Simulation summary

We ran GGA-PBEsol on AlCd (space group Fd-3m) (remark: doubtful) and found that its electronic DOS in a window of about ±0.2 eV centered on the Fermi energy is 0.353 states/eV per atom.
We ran PBE+D3(BJ) on SnAuMg (space group F-43m) (at the lattice parameters of MgCuSn) and found that its electronic DOS in a window of about ±0.2 eV centered on the Fermi energy is 0.298 states/eV per atom, its ⟨vF⟩ is 11.34 10⁵ m/s, its Hill shear modulus is 37.41 GPa, its E_VRH is 102.5 GPa, its C11 is 171.6 GPa and its C12 is 111.7 GPa.
We ran GGA-PBEsol on ZnNiFe2 (space group P4/mmm) and found that its electronic DOS in a window of about ±0.2 eV centered on the Fermi energy is 0.658 states/eV per atom, its ⟨vF⟩ is 3.720 10⁵ m/s, its DOS spin polarization near EF is -32.27 % and its maximum spin magnetic moment on a single atom is 2.412 μ_B.
We ran r2SCAN+SOC on Ru5NbAl4 (space group P4/m) and found that its electronic DOS in a window of about ±0.2 eV centered on the Fermi energy is 0.510 states/eV per atom.
We ran r²SCAN on Sc2C (space group P-3m1) and found that its electronic DOS in a window of about ±0.2 eV centered on the Fermi energy is 0.757 states/eV per atom and its ⟨vF⟩ is 2.221 10⁵ m/s.
We ran GGA-PBE on WTi (space group Pm-3m) (-1% biaxial strain parallel to (001)) and found that its electronic DOS in a window of about ±0.2 eV centered on the Fermi energy is 1.668 states/eV per atom, its ⟨vF⟩ is 4.434 10⁵ m/s, its strain energy is 1.872 meV per atom and its ⟨σ∥⟩ (tension positive) is -1.654 GPa.
We ran revPBE on C54 TiSi2 and found that its electronic DOS in a window of about ±0.2 eV centered on the Fermi energy is 0.361 states/eV per atom.
When VTi4N5 (space group R-3m) (+1.5% biaxial strain parallel to (11-20)) is calculated with GGA-PBEsol, the electronic DOS in a window of about ±0.2 eV centered on the Fermi energy is 0.466 states/eV per atom, the strain energy is 7.732 meV per atom and the ⟨σ∥⟩ (tension positive) is 8.989 GPa.